* Pb4SSe2Te (P4/mmm, No. 123): WC (remark: doubtful: the gap is so narrow that the bands may be crossed or inverted) calculated band gap 0.08 eV